Calculated properties

With DFT-PBEsol, we obtain for YLu2Sc3Pd6 [Immm] (+0.5% uniaxial deformation along [001]) a D(E) averaged from about 0.4 eV below to about 0.4 eV above E_F of 0.661 states/eV per atom, a strain energy E_s of 0.160 meV atom⁻¹ and a uniaxial stress (tension positive) of 0.535 GPa. Calculations on AgAlSnS4 [C2] (with the lattice vectors of AgAlGeS4) with LMBJ yield a calculated band gap E_g of 1.6 eV.